Formula; Symmetry; Theory; Remark; E_f [eV atom⁻¹]
ZrCuGa; F-43m; HSE; doubtful: it includes the strain energy of another functional's geometry; -0.41